Computed values

Crystal & Symmetry & Theory & Result \\
\hline
YMnSe3 & Pnma & r²SCAN & bulk resistivity times mean free path along the axis where the product is largest 99.6 ×10⁻¹⁶ Ω m²; spin polarization of the current 100 % \\
Y4Rh9Si5 & R-3m & r²SCAN & N_4d(E_F) of Y in states/(eV·Y atom) 0.45; N_4d(E_F) of Rh in states/(eV·Rh atom) 0.33; N_3p(E_F) of Si in states/(eV·Si atom) 0.28 \\